Calculations on PtRhVTi (space group Pmmm) with RPA@r²SCAN yield an alloy formation enthalpy from the P4/mmm parent compounds V2RhPt and Ti2RhPt of 32.07 meV/atom.